DFT results

## Fe6MnPt (P4/mmm)
PET-OMat-S (machine-learned potential) results
c44: 105.1 GPa

## Al2TeSe (R3m)
PET-OMat-S+D3(BJ) (machine-learned potential) results
c44: 5.72 GPa
Poisson's ratio (Voigt–Reuss–Hill average): 0.290